Computed values

metathesis reaction CoCl<sub>2</sub> + SiH(CH<sub>3</sub>)<sub>3</sub> → CoHCl + SiCl(CH<sub>3</sub>)<sub>3</sub> in the gas phase | PBE0-D3(BJ)//ωB97X-D3(BJ) (remark: not checked against measurements; the saddle lies below the separated products) | enthalpic barrier on the quartet potential energy surface at 298 K with respect to infinitely separated reactants 36.7 kJ mol⁻¹
rutile GeO<sub>2</sub> (P4<sub>2</sub>/mnm), Cd substitutional on Ge | DD-RSH-CAM | no-phonon line energy for electron trapping by the defect in charge state -1 3.14 eV | relaxation energy for electron capture in charge state -1 0.80 eV | mean phonon energy of the q → q − 1 electron-capture transition with q = -1 81 meV | lower bound on the electron–phonon coupling strength (Huang–Rhys S) for electron capture at defect charge -1 9.9 | classical barrier for electron capture by multiphonon emission at a center of charge -1 1.71 eV | PL band maximum ħω_max for radiative capture of a CBM electron in charge state -1 2.34 eV
amorphous In-Ga-O with In:Ga = 1:1, O atom (neighbours In at 2.03 Å (which has 5 O), In at 2.04 Å (6 O), In at 2.10 Å (6 O)), defect-free, quenched sample 7, 1 eV broadening, energy scale calibrated to ZnO's measured peak | LAK with a full core hole on r2SCAN geometries (remark: not checked against measurements; a learned potential made the glass) | oxygen K-edge photoabsorption cross section at peak 1 of 2 0.95 Mb | O K-edge XANES peak height (absolute cross section, 2nd of 2 peaks) 0.79 Mb
Ru(10-10) with 1.1 F per nm² on its terrace, etch step *RuF4 + *F → RuF5(g) (the Ru is an adatom, and takes F from the terrace), 0.92 nm² cell | r2SCAN+rVV10 (remark: not checked against measurements; other bonds change too; r2SCAN+rVV10's magnetism here may be an artefact; the open-shell product is less sure) | desorption energy of the gaseous product from its lowest adsorbed form found 6.00 eV
amorphous In-Ga-Zn-O (In:Ga:Zn = 3:2:1), O atom (bonded to 3 In; 2.54 Å from the defect) at an O vacancy holding two H (charge 0; as two H on metals; the missing O was bonded to 1 In, 1 Ga and 1 Zn; nearest metals Ga at 1.8 Å, Zn at 1.9 Å, In at 2.2 Å, Ga at 3.2 Å and Ga at 3.5 Å) | DFT-r2SCAN (remark: not checked against measurements; a learned potential made the glass; with the core hole its sign may differ) | initial-state chemical shift of the O 1s binding energy from its mean in the defect-free film -0.21 eV | initial-state contribution to the O 1s binding energy shift, referenced to the same atom with no defect present 0.12 eV
amorphous Ga-Zn oxide (Ga:Zn = 2:1), Ga atom (bonded to 4 O; 2.81 Å from the defect) at an O vacancy (charge +2; the missing O was bonded to 2 Ga and 1 Zn; nearest metals Zn at 2.4 Å, Ga at 2.5 Å, Ga at 2.8 Å, Ga at 2.9 Å and Zn at 3.3 Å) | DFT-r2SCAN (remark: such values missed their lab check; a learned potential made the glass) | ⁷¹Ga quadrupolar coupling constant C_Q 17.8 MHz | quadrupolar asymmetry parameter η<sub>Q</sub> 0.60
clean α-quartz SiO<sub>2</sub>(0001) with siloxane-bridge termination, etch step (*O)3SiF + H2O(g) → (*O)2SiF(OH) + *OH (H2O breaking the Si-O back bond; once the site has reacted with 1 HF), 1.44 nm² cell | r2SCAN+rVV10 (remark: charges from the smooth valence density) | Bader charge of the reacting Si atom at the transition state 3.27 e | Bader charge of the reacting H atom at the transition state 0.66 e
Pt(111)/w-Al<sub>0.67</sub>Sc<sub>0.33</sub>N(0001)/Pt(111) capacitor in short circuit, 8 cation planes thick, ordered alloy with zigzag chains of the rarer cation, fcc Pt strained to fit the film, single domain, with 1/3 O added for each outermost cation at its top interface, polarized away from the top interface, at the interface that the polarization points away from | r2SCAN+rVV10 (remark: not checked against measurements; an interface reacted) | distance along the interface normal from the film's last cations to the 1st electrode layer 2.86 Å | buckling of the first electrode layer 0.15 Å | Bader charge summed over the near half of the electrode, per interface area 0.45 e/nm² | mean QTAIM charge of the outermost N atoms in the film -1.27 e | mean QTAIM charge of the outermost O atoms in the film -1.61 e | largest outward offset of the film's N from its terminal cation layer 1.84 Å
silicon on the gallium site near the interface of a-HfO<sub>2</sub> on a-InGa<sub>3</sub>Zn<sub>2</sub>O<sub>8</sub>, 0.6 Å into the amorphous InGa3Zn2O8 from interface 2, at a site bonded to 4 O | DFT-HSE06 (remark: one site in one model) | net spin moment, q = +1 0.00 μ_B | distance from the Si atom to its nearest bonded neighbor, O, in the +1 charge state 1.609 Å | intrinsic atomic orbital charge, Si atom, q = +1 1.72 e
amorphous Ga-Zn-O with Ga:Zn = 1:5, Ga atom (bonded to 4 O; 3.82 Å from the defect) at an O vacancy holding one H (charge +1; as H on metal; the missing O was bonded to 1 Ga and 3 Zn; nearest metals Zn at 1.9 Å, Ga at 2.0 Å, Zn at 2.0 Å, Zn at 2.4 Å and Zn at 3.1 Å) | HSE06 on r2SCAN geometries (remark: such values missed their lab check; a learned potential made the glass) | ⁷¹Ga quadrupolar coupling constant C_Q 19.4 MHz
monoclinic ZrO2 (P21/c), C on O's site next to Hf on Zr's site, charge -1, spin 1/2, on the O site with 4 Zr at a mean 2.21 Å, about C1 symmetry, nucleus: O with 4 Zr at 2.13 to 2.32 Å, 2.7 Å from the atom with the most spin | r2SCAN on HSE06 geometries (remark: this charge is never the stable one; in a test radical the isotropic part was over 25% off the all-electron value) | isotropic ¹⁷O hyperfine constant A<sub>iso</sub> -19.2 MHz | ¹⁷O anisotropic HFCC A<sub>aniso</sub> (A∥ = A<sub>iso</sub> + 2A_aniso) -5.70 MHz
slab of Ge(111) whose top-layer atoms are each capped with one H, etch step (*Ge)3GeH + F2(g) → (*Ge)2GeHF + *GeF (F2 breaking the Ge-Ge back bond), 1.25 nm² cell | HSE06-D3(BJ)//r2SCAN+rVV10 (remark: not checked against measurements) | ΔE (separated reactants → product) -5.04 eV
amorphous In-Ga-Zn-O (In:Ga:Zn = 2:1:2), O atom (neighbours Zn at 2.05 Å (which has 4 O), In at 2.10 Å (4 O), In at 2.15 Å (6 O), In at 2.17 Å (4 O); 2.68 Å from the defect) at an O vacancy with one H 2.2 Å away (charge -1; as H on metal; the missing O was bonded to 3 In and 1 Ga; the metals nearest to the vacant site are Ga at 1.6 Å, In at 2.2 Å, In at 2.5 Å, In at 2.5 Å and Ga at 3.4 Å) | r2SCAN ΔSCF (remark: not checked against measurements; a learned potential made the glass; it may ionize in a larger cell; metals trap two of the electrons, and in HSE06 such forms are almost never as stable as charge +1; without the cell's charged background, about 0.2 eV higher per unit of positive charge) | O 1s core-level shift (CLS) from the mean O binding energy in the pristine film 0.71 eV
monolayer MgBr<sub>2</sub> on monolayer ZrSe<sub>2</sub> in antiparallel AbC BaC stacking, sites lettered from the bottom, anions in capitals, strained to a common lattice | rev-vdW-DF2 (remark: not checked against measurements) | potential step (top vacuum minus bottom vacuum) 90.8 mV | frequency of the shearing vibration between rigid layers 12.5 cm⁻¹ | rigid-layer LBM frequency 30.9 cm⁻¹
Mo3Al (Pm-3n), La migration by the vacancy mechanism, on Mo's site, paired with a vacancy of Mo, rich limits set by the pure elements or spontaneous vacancies, ignoring other compounds | DFT-r2SCAN (remark: this method missed its lab check; diffusion in real samples may be far faster) | E<sub>a</sub> for diffusion, equilibrium c<sub>v</sub>, Mo-rich 5.68 eV | E<sub>a</sub> for diffusion, equilibrium c<sub>v</sub>, Al-rich 5.34 eV
amorphous In-Ga-Zn-O (In:Ga:Zn = 1:3:2), O atom (bonded to 1 In and 2 Ga; 2.54 Å from the defect) at an O vacancy (charge +2; the missing O was bonded to 1 In, 2 Ga and 1 Zn; nearest metals In at 2.1 Å, Zn at 2.3 Å, Ga at 2.4 Å, Ga at 2.4 Å and In at 2.8 Å) | HSE06 on r2SCAN geometries (remark: such values missed their lab check; a learned potential made the glass) | ¹⁷O quadrupole coupling constant (C_Q) 4.31 MHz